Q: What does r2SCAN on r2SCAN+rVV10 geometries give for a surface Mo atom (bonded to 10 Mo, and to Cl of the adsorbate; level with the adsorbate-free surface's top heavy atom; one of 7 alike) beside the adsorbed product of the step TiCl3* → TiCl2* + Cl* (earlier: TiCl4 dissociates at its bond to Cl) on pristine molybdenum (110) substrate (adsorbate coverage of 0.89 per nm²) (remark: the product may have lower forms)?
A: The Mo Bader charge (ground state) is 0.12 e, the net Bader charge of the core-ionized molybdenum atom, core-hole charge included is -0.30 e and the difference between the highest and lowest initial-state Mo 3d5/2 shifts of like atoms is 0.09 eV.